DFT results

- niobium ditelluride (NbTe2) (No. 194): vdW-DF2 near-Fermi-level density of states (DOS, window half-width ≈ 0.4 eV) 0.684 states/eV per atom
- MnSn6 (Cmcm): r²SCAN+rVV10 near-Fermi-level density of states (DOS, window half-width ≈ 0.4 eV) 0.530 states/eV per atom, spin polarization near the Fermi level -6.90 %, maximum local spin moment 3.888 μB
- rhodium gallium carbide Rh3GaC (No. 221): r²SCAN+rVV10 cell volume per atom 12.8 A^3/atom
- C11H15CuCl2N2O2 (No. 1): HSE06+D3(BJ) theoretical VBM–CBM gap 1.53 eV
- hafnium manganese oxide HfMnO4 (No. 14): MACE-MPA-0 (machine-learned potential) Hill shear modulus 90.08 GPa, modulus of elasticity (Hill average) 229.2 GPa, νH 0.272, longitudinal acoustic velocity (polycrystalline average) 6.279 km/s, transverse wave speed cT in a polycrystalline solid 3.514 km/s, Debye temperature from elastic constants 519.2 K
- Ba2Li2STeF2 (No. 99): PET-MAD-S 1.6 (machine-learned potential) bulk modulus B0 42 GPa
- Cd2PbSe2Te (P3m1): WC conduction-band effective mass 0.18 m0
- NbV4Au5 intermetallic (No. 123): LDA near-Fermi-level density of states (DOS, window half-width ≈ 0.2 eV) 1.201 states/eV per atom
- lead cadmium telluride Pb4CdTe5 (No. 71): HSE06 formation enthalpy -0.44 eV atom⁻¹
- Ba4PdCuZn2 intermetallic (No. 187): r²SCAN+D3(BJ) C33 20.55 GPa, C44 3.38 GPa, νH 0.350, longitudinal acoustic velocity (polycrystalline average) 2.283 km/s, transverse wave speed cT in a polycrystalline solid 1.095 km/s, Debye temperature from elastic constants 110.0 K
- TaVIr6 intermetallic (No. 187): MACE-MPA-0 (machine-learned potential) C44 136.6 GPa, νH 0.292, longitudinal acoustic velocity (polycrystalline average) 5.420 km/s, transverse wave speed cT in a polycrystalline solid 2.937 km/s, Debye temperature from elastic constants 399.1 K
- Sc3As2Se (No. 194), +1.5% [0001] uniaxial strain: r2SCAN cell length a 3.854 Å, cell length c 19.43 Å, crystallographic density Dx 4.832 g/cc, mean nearest-neighbour distance 2.712 Å, shortest Se–neighbor distance in the first coordination shell 2.848 Å, distance from Se to its farthest first-shell neighbor 2.848 Å